First-principles data

Task: estimate the r²SCAN on PBEsol geometries result for 1/2⟨111⟩ edge dislocation with an He interstitial in cubic molybdenum [Im3̄m] (slip vector 1/2⟨111⟩ on (110), line sense along ⟨112⟩, one defect per 7.7 Å of dislocation length) (remark: this method missed its lab check in other metals).
Answer: E_b to the dislocation, positive if attractive 2.22 eV

Q: What does RPBE on PBEsol geometries give for Ti solute substituting for Cu at the 60° dislocation with Burgers vector 1/2⟨110⟩ in cubic copper [Fm3̄m] (slip vector 1/2⟨110⟩ on (111), line sense along ⟨110⟩, one defect per 7.6 Å of dislocation length) (remark: the same calculation in r2SCAN missed its lab check)?
A: The E_b to the dislocation, positive if attractive is 0.15 eV.

Task: estimate the GGA-PBEsol result for interstitial O at the 1/2⟨111⟩ edge dislocation in Ta [Im-3m] (Burgers vector 1/2⟨111⟩, line along ⟨112⟩, glide plane (110), one defect per 8.0 Å of line) (remark: the same calculation in r2SCAN missed its lab check; may be wrong, to judge by measurements).
Answer: E_b to the dislocation, positive if attractive 0.30 eV

Q: What does r²SCAN give for N_C at an a-type edge threading dislocation in hexagonal silicon carbide [P6₃mc] (4H stacking, [0001] line with b = 1/3⟨11-20⟩, glide on (11̄00), lowest-energy reconstruction found for the core, single defect per 10.1 Å length of dislocation) (remark: this method missed its lab check in Si; may not be converged with the cell's size; a better reconstructed core would probably bind less)?
A: The binding energy to the dislocation (positive = attractive) for a mid-gap Fermi level, charge state -1 at the core and +1 in the bulk is 2.36 eV and the binding energy to the dislocation in charge state +1 (positive = attractive) is 1.65 eV.

Q: What does dielectric-dependent r²SCAN hybrid on r²SCAN geometries give for nitrogen replacing silicon at the Shockley partial of 30° character in cubic silicon [Fd3̄m] (Burgers vector 1/6⟨112⟩, line along ⟨110⟩, glide plane (111), core structure: glide set, with its core atoms paired along the line, one defect per 15.4 Å of line) (remark: the same calculation in r2SCAN missed its lab check)?
A: The binding energy to the dislocation in charge state 0 (positive = attractive) is 1.30 eV.

Q: What does r²SCAN give for Ga substituting for Ge at an undissociated screw dislocation in cubic germanium [Fd3̄m] (Burgers vector 1/2⟨110⟩, line along ⟨110⟩, core structure: glide set, reconstructed with a double period, one defect per 16.1 Å of line) (remark: this method missed its lab check in Si; the clean dislocation would itself be charged)?
A: The binding energy to the dislocation in charge state -1 (positive = attractive) is 0.15 eV.

Task: estimate the r²SCAN on PBEsol geometries result for phosphorus replacing iridium at the pure edge (1/2)⟨110⟩ dislocation in cubic iridium [Fm3̄m] (slip vector 1/2⟨110⟩ on (111), line sense along ⟨112⟩, one defect per 9.4 Å of dislocation length) (remark: this method missed its lab check in other metals).
Answer: E_b to the dislocation, positive if attractive 3.53 eV

Q: What does GGA-PBEsol give for Al solute substituting for Rh at the 60° dislocation with Burgers vector 1/2⟨110⟩ in cubic rhodium [Fm3̄m] (slip vector 1/2⟨110⟩ on (111), line sense along ⟨110⟩, one defect per 8.0 Å of dislocation length) (remark: the same calculation in r2SCAN missed its lab check in other metals)?
A: The E_b to the dislocation, positive if attractive is 0.24 eV.

Q: What does r²SCAN give for V_C at the 60° perfect dislocation core in cubic carbon [Fd3̄m] (Burgers vector 1/2⟨110⟩, line along ⟨110⟩, glide plane (111), core structure: glide set, with a 5/7 ring and its core atoms paired along the line, one defect per 10.1 Å of line) (remark: this method missed its lab check in Si)?
A: The binding energy to the dislocation (positive = attractive) for a mid-gap Fermi level, charge state 0 at the core and -1 in the bulk is 4.29 eV, the binding energy to the dislocation in charge state 0 (positive = attractive) is 4.67 eV and the binding energy to the dislocation in charge state -1 (positive = attractive) is 3.61 eV.

Task: estimate the HSE06 on r²SCAN geometries result for Sn on Ga's site at the threading mixed (a+c) dislocation in GaN [P63mc] (Burgers vector 1/3⟨11-23⟩, line along [0001], glide plane (1-100), lowest core structure found, one defect per 10.4 Å of line) (remark: the same calculation in r2SCAN missed its lab check in Si; may not be converged with the cell's size; the clean core glided as it trapped holes).
Answer: binding energy to the dislocation (positive = attractive) at a Fermi level 1 eV above the VBM 0.90 eV and binding energy to the dislocation (positive = attractive) at a Fermi level 2.79 eV above the VBM 2.25 eV

Task: estimate the GGA-PBEsol result for Mn on Ru's site at the prismatic ⟨a⟩ edge dislocation in Ru [P63/mmc] (Burgers vector 1/3⟨11-20⟩, line along [0001], glide plane (1-100), one defect per 8.5 Å of line) (remark: the same calculation in r2SCAN missed its lab check in other metals).
Answer: E_b to the dislocation, positive if attractive 0.55 eV

Q: What does dielectric-dependent r²SCAN hybrid on r²SCAN geometries give for C_As at the As core of the perfect 60° dislocation in cubic gallium arsenide [F4̄3m] (Burgers vector 1/2⟨110⟩, line along ⟨110⟩, glide plane (111), core structure: glide set, with a 5/7 ring and a single period, one defect per 16.0 Å of line) (remark: the same calculation in r2SCAN missed its lab check in Si; includes the potential of a charged line, which depends on the cell)?
A: The binding energy to the dislocation in charge state -1 (positive = attractive) is 0.62 eV.

Q: What does HSE06 on r²SCAN geometries give for In on P's site at the P core of the perfect 60° dislocation in InP [F-43m] (Burgers vector 1/2⟨110⟩, line along ⟨110⟩, glide plane (111), core structure: glide set, with a 5/7 ring and a single period, one defect per 16.7 Å of line) (remark: the same calculation in r2SCAN missed its lab check in Si)?
A: The binding energy to the dislocation in charge state 0 (positive = attractive) is 2.42 eV.

Q: What does HSE06 on r²SCAN geometries give for Mn on Ga's site at the P core of the 30° Shockley partial in GaP [F-43m] (Burgers vector 1/6⟨112⟩, line along ⟨110⟩, glide plane (111), core structure: glide set, with its core atoms paired along the line, one defect per 15.4 Å of line) (remark: the same calculation in r2SCAN missed its lab check in Si)?
A: The binding energy to the dislocation in charge state 0 (positive = attractive) is 0.84 eV.

Task: estimate the RPBE result for the Ni vacancy at the 1/2⟨110⟩ edge dislocation line in cubic nickel [Fm3̄m] (slip vector 1/2⟨110⟩ on (111), line sense along ⟨112⟩, one defect per 8.7 Å of dislocation length) (remark: the same calculation in r2SCAN missed its lab check).
Answer: E_b to the dislocation, positive if attractive 0.41 eV